Calculated properties

* W at the coincidence interface of Rh(111) with N-terminated wurtzite AlN(000-1), one solute atom per 0.75 nm², matched at 4:3 surface cells, rotated by 30°, AlN strained by -0.1% and -0.1%: RPBE (remark: not checked against measurements; an idealized interface, with no sites tried inside the AlN) segregation energy at the most stable site, relative to a substitutional site in bulk Rh (negative = favorable segregation) -0.26 eV